Computed values

Formula & Method & Result \\
\hline
monoclinic Hf2Te(001) on top of rhombohedral Ba2NF(01-12) & r2SCAN+rVV10 & smallest cross-interface atomic separation 3.44 Å; interfacial dipole 1.60 eV \\
hexagonal hafnium(0001) on top of orthorhombic strontium metavanadate (001) & r2SCAN+rVV10 & smallest cross-interface atomic separation 1.98 Å; interfacial dipole 0.08 eV \\
tetragonal Pt3Ge(112) on top of monoclinic lanthanum disilicate (011) & r2SCAN+rVV10 & smallest cross-interface atomic separation 1.96 Å; interfacial dipole 3.02 eV \\
hexagonal pentatitanium trisilicide (10-10) on top of rhombohedral gallium fluoride (01-12) & r2SCAN+rVV10 & smallest cross-interface atomic separation 1.98 Å; interfacial dipole -2.75 eV \\
tetragonal TiAlN2(001) [rock salt (100)] on top of tetragonal tin dioxide (110) & r2SCAN+rVV10 & smallest cross-interface atomic separation 1.88 Å; interfacial dipole -3.87 eV \\
1T'-MoTe2(001) on top of trigonal Ge2As2Te5(0001) & r2SCAN+rVV10 & smallest cross-interface atomic separation 3.79 Å; interfacial dipole 0.17 eV \\
orthorhombic platinum monogermanide (011) on top of orthorhombic red lead (110) & r2SCAN+rVV10 & smallest cross-interface atomic separation 1.78 Å; interfacial dipole 0.90 eV \\
hexagonal Ta4AlC3(0001) on top of cubic boron phosphide (111)B & r2SCAN+rVV10 & smallest cross-interface atomic separation 2.40 Å; interfacial dipole 0.10 eV \\
cubic lanthanum dihydride (111) on top of monoclinic Ta6S(001) & r2SCAN+rVV10 & smallest cross-interface atomic separation 1.94 Å \\
tetragonal FeNi(001) on top of tetragonal strontium tungstate (001) & r2SCAN+rVV10 & smallest cross-interface atomic separation 1.93 Å; interfacial dipole 0.59 eV \\
anti-ThCr2Si2-type La2BiO2(101) on top of cubic zinc sulfide (110) & r2SCAN+rVV10 & smallest cross-interface atomic separation 1.97 Å; interfacial dipole -2.61 eV \\
cubic lanthanum hexaboride (111) on top of hexagonal Ba4Ta2O9(0001) & r2SCAN+rVV10 & smallest cross-interface atomic separation 2.36 Å; interfacial dipole 2.89 eV \\
fcc gold(100) on top of tetragonal barium tungstate (001) & r2SCAN+rVV10 & smallest cross-interface atomic separation 2.58 Å; interfacial dipole 0.85 eV \\
orthorhombic Ti9Se2(010) on top of orthorhombic zirconium(IV) nitride (100) & r2SCAN+rVV10 & smallest cross-interface atomic separation 1.92 Å; interfacial dipole 0.49 eV \\
C2/m CuAl(001) on R3m InSe(0001) & r2SCAN+rVV10 & smallest cross-interface atomic separation 2.44 Å; interfacial dipole 0.10 eV \\
Fm-3m PaN(111) on Fm-3m MgO(100) & r2SCAN+rVV10 & smallest cross-interface atomic separation 2.62 Å; interfacial dipole 1.93 eV \\
L12 NbIr3(111) on top of tin selenide (100) (Pnma) & r2SCAN+rVV10 & smallest cross-interface atomic separation 2.44 Å; interfacial dipole 1.41 eV \\
tetragonal diiron boride (101) on top of cubic sodium bromide (100) & r2SCAN+rVV10 & smallest cross-interface atomic separation 2.61 Å; interfacial dipole 1.02 eV \\
Fm-3m CoSi2(111) on C2/m In2Ge2O7(010) & r2SCAN+rVV10 & smallest cross-interface atomic separation 1.71 Å; interfacial dipole 0.91 eV \\
Im-3m Nb(110) on R3c LiTaO3(11-20) & r2SCAN+rVV10 & smallest cross-interface atomic separation 2.08 Å; interfacial dipole 0.57 eV \\
orthorhombic palladium monosilicide (011) on top of hexagonal YCuO2(10-10) & r2SCAN+rVV10 & smallest cross-interface atomic separation 1.66 Å; interfacial dipole 1.59 eV \\
Pnma HfSi(110) on P-4m2 Ga2AsP(001) [zincblende (100)] & r2SCAN+rVV10 & smallest cross-interface atomic separation 2.25 Å; interfacial dipole -0.38 eV \\
P4/mmm MnIr(101) on Pnma BeAl2O4(100) & r2SCAN+rVV10 & smallest cross-interface atomic separation 2.09 Å; interfacial dipole 0.78 eV \\
cubic ruthenium aluminide (110) on top of orthorhombic molybdenum trioxide (100) & r2SCAN+rVV10 & smallest cross-interface atomic separation 1.81 Å; interfacial dipole -1.75 eV \\